Simulation summary

According to DFT-r2SCAN, GaIn7As5Sb3 (Pm) has a cell parameter a of 6.212 Å, a cell length b of 4.396 Å and a unit cell dimension c of 17.64 Å.
According to DFT-r2SCAN, La substituting for Sr (4-fold site) in Sr5Ag3 (Fmmm) (1 in 20) has a cell parameter a of 11.87 Å, a cell length b of 11.90 Å, a unit cell dimension c of 16.12 Å, a doped-site bond distance d_avg, averaged over the 4 nearest neighbours of 3.284 Å and a relative change in volume per atom of -0.664 %.
According to DFT-r2SCAN, a Zn_P center (site 2 of 2) in α-cadmium diphosphide (1 out of 16) has a cell parameter a of 9.905 Å, a cell length b of 5.445 Å, a unit cell dimension c of 5.241 Å, a doped-site bond distance d_avg, averaged over the 2 nearest neighbours of 2.258 Å and a relative change in volume per atom of 0.492 %.
According to DFT-r2SCAN, YPt6Ga (P4/mmm) has a cell parameter a of 4.039 Å and a unit cell dimension c of 7.886 Å.
At the DFT-r2SCAN level, an Au_Ru center in PdRh2Ru (P4/mmm) (1 out of 8) shows a cell parameter a of 2.705 Å, a unit cell dimension c of 7.695 Å, a doped-site bond distance d_avg, averaged over the 12 nearest neighbours of 2.716 Å and a relative change in volume per atom of 0.878 %.
According to r²SCAN+D3(BJ), an As_Se center (6-fold site) in Sc2Se3 (scandium(III) selenide) (R-3m) (1 out of 21) has a cell parameter a of 3.856 Å, a unit cell dimension c of 27.66 Å, a doped-site bond distance d_avg, averaged over the 6 nearest neighbours of 2.772 Å and a relative change in volume per atom of -1.004 %.
According to DFT-r2SCAN, Cl substituting for O (3-fold site) in Na2CoSnO4 (P2/m) (1 in 16) has a cell parameter a of 5.594 Å, a cell length b of 3.125 Å, a unit cell dimension c of 5.770 Å, a doped-site bond distance d_avg, averaged over the 3 nearest neighbours of 2.424 Å and a relative change in volume per atom of 4.289 %.
At the DFT-r2SCAN level, a S_O center (site 1 of 2) in SnCoSc2O6 (R3) (1 out of 24) shows a cell parameter a of 5.363 Å, a unit cell dimension c of 14.42 Å, a doped-site bond distance d_avg, averaged over the 4 nearest neighbours of 2.380 Å and a relative change in volume per atom of 3.146 %.
According to DFT-r2SCAN, an Y_La center (site 1 of 2) in La6Sb5Se (C2/m) (1 out of 18) has a cell parameter a of 7.933 Å, a cell length b of 13.72 Å, a unit cell dimension c of 7.933 Å, a doped-site bond distance d_avg, averaged over the 6 nearest neighbours of 3.168 Å and a relative change in volume per atom of -0.823 %.
According to DFT-r2SCAN, a 2D sheet of TiCl2 (titanium dichloride) has a cell parameter a of 3.265 Å and a vertical distance between the top and bottom atoms of 3.159 Å.
According to DFT-r2SCAN, V2NbTa3C6 (P3m1) has a cell parameter a of 3.103 Å and a unit cell dimension c of 15.04 Å.
At the DFT-PBEsol level, ZnCoHfSc (P4mm) shows a cell parameter a of 3.170 Å and a unit cell dimension c of 6.509 Å.
At the DFT-r2SCAN level, an Au_Sn center in SnTi2 (P63/mmc) (1 out of 12) shows a cell parameter a of 4.719 Å, a unit cell dimension c of 5.627 Å, a doped-site bond distance d_avg, averaged over the 11 nearest neighbours of 2.894 Å and a relative change in volume per atom of -0.337 %.
According to DFT-r2SCAN, SnCu2MgTe4 (I-42m) has a cell parameter a of 6.234 Å and a unit cell dimension c of 12.35 Å.
At the DFT-r2SCAN level, RuScK2O6 (Fm-3m) shows a cell parameter a of 7.952 Å.
At the DFT-PBEsol level, F substituting for O (site 2 of 2) in SnO (P212121) (1 in 16) shows a cell parameter a of 4.861 Å, a cell length b of 5.414 Å, a unit cell dimension c of 11.51 Å, a doped-site bond distance d_avg, averaged over the 3 nearest neighbours of 2.345 Å and a relative change in volume per atom of -0.538 %.